DFT results

At the PBEsol on HSE06 geometries level, N on O's site in bixbyite In2O3 in Ia-3 (charge +3, spin 1, about C1 symmetry, nucleus: In with 5 O at 2.09 to 2.19 Å, 2.62 Å from the atom with the most spin) (remark: the isotropic part lacks core polarization) shows an indium-115 isotropic HFC constant of -18.5 MHz and an axial hyperfine parameter b for indium-115 (with A∥ = a + 2b) of 4.61 MHz. At the r2SCAN on HSE06 geometries level, Mn on Ga's site in InGaZnO4 in P2/m (Ga and Zn ordered in rows, charge 0, spin 2, about Cs symmetry, nucleus: In with 6 O at 2.15 to 2.27 Å, 3.66 Å from the atom with the most spin) (remark: the isotropic part lacks core polarization) shows an indium-115 isotropic HFC constant of 10.9 MHz and an axial hyperfine parameter b for indium-115 (with A∥ = a + 2b) of 0.73 MHz.